ordered MgS0.6Te0.2Se0.2 (space group Imm2)
functional: GGA-PBEsol
remark: doubtful
electron effective mass m*: 0.31 m0

Co2Ag2Cu3 (space group C2/m)
functional: optPBE-vdW
electronic density of states near the Fermi level (within about 0.2 eV): 0.822 states/eV per atom
spin polarisation near the Fermi level: -63.48 %
highest spin magnetic moment among all atomic sites: 1.578 μ_B

ytterbium nickel carbide (YbNiC2) (space group Amm2), (010) surface plane, 4.5 Å thick
functional: GGA-PBEsol
remark: 4f levels left out
electron affinity: 3.9 eV

cesium vanadium fluoride (Cs2VF4) (space group I4/mmm), (100) surface plane, 4.2 Å thick
functional: HSE03
remark: not the ground state
net magnetic moment μ: 0.4 μB/atom